First-principles data

- rhombohedral In₄B₃N₆P [R3m]: PBEsol volume 12.2 Å³/atom
- tetragonal HfNbF₆ [P4/mmm], ordered, space group P4/mmm, 33% unlike pairs: OFR2 density of states within about 0.4 eV of the Fermi level 0.677 states/eV per atom, energy relative to the Fm-3m order 11.25 meV/atom